DFT results

formula; symmetry; system; functional; remark; result
VCoSi; P-62m; -; HISS; -; "D(E) averaged from about 0.4 eV below to about 0.4 eV above EF 0.151 states/eV per atom; spin polarization around the Fermi energy 21.19 %; highest spin magnetic moment among all atomic sites 1.564 μ_B"
SrCa8Mg4; I4/mmm, no. 139; barium on the calcium site (12-fold site), 6.25% Ba doping; PBEsol; -; D(E) averaged from about 0.4 eV below to about 0.4 eV above EF 1.052 states/eV per atom
Sc2Hf3NbN6; C2/m; -; MS-B86bl; -; D(E) averaged from about 0.4 eV below to about 0.4 eV above EF 0.248 states/eV per atom
D03 Fe3Ga; -; vanadium on the gallium site, 1 out of 8; PBEsol; doubtful; "D(E) averaged from about 0.4 eV below to about 0.4 eV above EF 0.952 states/eV per atom; spin polarization around the Fermi energy -20.75 %; net spin magnetisation per cell 45.22 μ_B; highest spin magnetic moment among all atomic sites 2.515 μ_B"
L12 TiIr3; Pm-3m; Pt substituting for Ti, 1 in 8; r2SCAN+rVV10; -; D(E) averaged from about 0.4 eV below to about 0.4 eV above EF 0.699 states/eV per atom
Pd2InS3; P-3m1, no. 164; -; PBEsol; -; D(E) averaged from about 0.4 eV below to about 0.4 eV above EF 0.425 states/eV per atom
Ca5NbN4F2; Amm2, no. 38; neutral vacant calcium site (4-fold site), supercell size: 36 atoms; r2SCAN+SOC; -; D(E) averaged from about 0.4 eV below to about 0.4 eV above EF 0.082 states/eV per atom
Ti5Si3; P63/mcm; Cd substituting for Ti (15-fold site), 1 in 20; BLYP; -; D(E) averaged from about 0.4 eV below to about 0.4 eV above EF 0.741 states/eV per atom
TiMo3N4; P6_3/mmc, no. 194; carbon on the nitrogen site (next to 6 Mo), 4.17% C doping; HSE12; -; D(E) averaged from about 0.4 eV below to about 0.4 eV above EF 0.348 states/eV per atom
LaCu6Si2; P4/mmm, no. 123; -; OFR2; -; D(E) averaged from about 0.4 eV below to about 0.4 eV above EF 0.366 states/eV per atom
Hf4Ti4Al15Ga; Imm2, no. 44; dopants close together; PBEsol; -; "D(E) averaged from about 0.4 eV below to about 0.4 eV above EF 0.431 states/eV per atom; binding energy Eb of the defect pair (negative for attraction) 0.037 eV"
Sc6PtSn2; P31m, no. 157; cadmium on the tin site, 1 out of 12; PBEsol; -; D(E) averaged from about 0.4 eV below to about 0.4 eV above EF 1.258 states/eV per atom
LiCu2Si; Fm-3m, no. 225; cadmium on the copper site, 1 out of 16; HSE06; -; D(E) averaged from about 0.4 eV below to about 0.4 eV above EF 0.181 states/eV per atom
SrAuSi; P-6m2; Li substituting for Au, 1 in 8; LDA; -; D(E) averaged from about 0.4 eV below to about 0.4 eV above EF 0.575 states/eV per atom
LaLuRh5B4; Fmm2, no. 42; -; LAK; -; D(E) averaged from about 0.4 eV below to about 0.4 eV above EF 0.299 states/eV per atom
V2Mo; Fd-3m, no. 227; -; r2SCAN; -; D(E) averaged from about 0.4 eV below to about 0.4 eV above EF 0.730 states/eV per atom
Ba3Ru2BiO9; P-3m1, no. 164; neutral vacant ruthenium site, supercell size: 30 atoms; mBEEF; -; D(E) averaged from about 0.4 eV below to about 0.4 eV above EF 0.567 states/eV per atom
Ti3S5Te; P3m1, no. 156; neutral oxygen interstitial, supercell size: 36 atoms; HISS; -; D(E) averaged from about 0.4 eV below to about 0.4 eV above EF 0.194 states/eV per atom
HfZr2Zn3; P4/mmm, no. 123; neutral zirconium on the hafnium site, supercell size: 24 atoms; LDA; -; D(E) averaged from about 0.4 eV below to about 0.4 eV above EF 0.516 states/eV per atom
YZr2Pd9; P4/mmm, no. 123; neutral vacant palladium site (site 2 of 4), supercell size: 24 atoms; PBEsol; -; D(E) averaged from about 0.4 eV below to about 0.4 eV above EF 0.146 states/eV per atom
V2TaMoS8; Pmm2, no. 25; arsenic on the sulfur site (site 4 of 4), 1 out of 16; r2SCAN+D3(BJ); -; "D(E) averaged from about 0.4 eV below to about 0.4 eV above EF 0.340 states/eV per atom; spin polarization around the Fermi energy 10.65 %; net spin magnetisation per cell 2.928 μ_B; highest spin magnetic moment among all atomic sites 1.105 μ_B"
Ti5Mo3Al4N4; P3m1, no. 156; -; optB86b-vdW; -; D(E) averaged from about 0.4 eV below to about 0.4 eV above EF 0.553 states/eV per atom
Y6Pd3In22Sn2; P2, no. 3; long dopant–dopant distance; HSE06; -; D(E) averaged from about 0.4 eV below to about 0.4 eV above EF 0.342 states/eV per atom
Y5Sc3; P4mm, no. 99; neutral native scandium interstitial, supercell size: 32 atoms; TASK; -; D(E) averaged from about 0.4 eV below to about 0.4 eV above EF 1.407 states/eV per atom